monoclinic BaCO3, pressure: 12 GPa by hybrid DFT (HSE06) => calculated electronic band gap 6.65 eV